Calculated properties

compound & symmetry & system & theory & remark & result \\
\hline
a-InGaZnO$_4$ (cooling rate 270 K/ps) & - & O atom (bonded to 2 In, 1 Ga and 1 Zn at 1.85 to 2.47 Å), defect-free quenched configuration #3 & HSE06 on r²SCAN geometries & such values missed their lab check; a learned potential made the glass; the sign means little, as η is near 1 & quadrupole coupling C_Q of ¹⁷O -3.67 MHz \\
amorphous 5:1:6 indium-gallium-zinc oxide & - & In atom (bonded to 6 O; 3.51 Å from the defect) at interstitial H (charge -1; as a hydroxyl; nearest metals Zn at 2.4 Å, Zn at 2.5 Å, In at 2.6 Å, In at 2.6 Å and In at 3.1 Å) & LAK on r²SCAN geometries & such values missed their lab check, which had only other elements; a learned potential made the glass; it may ionize in a larger cell; metals trap two of the electrons, and in HSE06 such forms are almost never as stable as charge +1; includes a lasting rearrangement of the glass & quadrupole coupling C_Q of ¹¹⁵In 162 MHz \\
tetragonal dizirconium silicide & I4/mcm, tetragonal & Cl at the Si position & r²SCAN & - & relaxation volume (192-site supercell) -0.5 Å³; distance from the defect atom to the nearest Zr atom 2.83 Å \\
V_O near the a-HfO$_2$/a-Al$_2$O$_3$ interface & - & 1.9 Å into the amorphous Al2O3 from interface 1, total charge +1, reaction: H in the O vacancy → the vacancy + H on a nearby anion & r²SCAN & one path at one site in one model; not checked against measurements & forward barrier 3.41 eV; reverse barrier 0.95 eV; reaction energy (final less initial state) 2.46 eV \\
a-Si$_3$N$_4$ with 4.3 NH$_2$/nm² and 4.3 NH/nm² & - & reaction NH2* + butanal → N=C4H8* + H2O, 1.16 nm² surface unit cell, gas-phase pressure of 10 Pa & transition-state theory on r²SCAN+rVV10 & this method missed its lab check on sticking probabilities; its edge-sharing tetrahedra may be unusually reactive; one patch of a glass that a learned potential made; the slab has a lower form; with estimated vibrations & log10 of the net rate per site in s⁻¹, ignoring competing reactions (150 °C) -11.7; log10 of the net rate per site in s⁻¹, ignoring competing reactions (250 °C) -9.8; log10 of the net rate per site in s⁻¹, ignoring competing reactions (350 °C) -8.4; log10 of the net rate per site in s⁻¹, ignoring competing reactions (450 °C) -7.5 \\
cubic gallium monoarsenide & F$\bar{4}$3m, cubic & substitutional Cu on the Ga site at the As-core 30° Shockley partial, Burgers vector 1/6⟨112⟩, line along ⟨110⟩, glide plane (111), core structure: glide set, with its core atoms paired along the line, one defect per 16.0 Å of line & HSE06 on r²SCAN geometries & the same calculation in r2SCAN missed its lab check in Si; includes the potential of a charged line, which depends on the cell & binding energy to the dislocation (positive if they attract, Fermi level 0.12 eV above the valence band) 0.95 eV; binding energy to the dislocation (positive if they attract, Fermi level 0.93 eV above the valence band) 0.69 eV \\
L12 Al$_3$Sc(111)/L12 Al$_3$Sc(111) interface with 8.1 × 10¹⁴ O atoms/cm² & - & aligned leads with parallel close-packed rows, layers given bottom to top & r²SCAN & an idealized interface; a lower structure may exist & mean Bader charge of the interlayer's O atoms -1.81 e; shortest O-Al distance 1.79 Å; shortest O-Sc distance 2.05 Å \\
C2/m β-Ga$_2$O$_3$ as a free-standing (001) film of 4 cation layers & - & hkl relative to a 12.2 Å × 3.0 Å × 5.8 Å cell, unpassivated & r²SCAN+rVV10 & not checked against measurements; it may have no barrier to the lower form; only metastable & mean bond length of O bound to 2 cations (at the face with the lower vacuum level) 1.81 Å; mean Bader charge of O bound to 2 cations (at the face with the lower vacuum level) -1.22 e; mean bond length of O bound to 3 cations (at the face with the lower vacuum level) 1.95 Å; mean Bader charge of O bound to 3 cations (at the face with the lower vacuum level) -1.22 e \\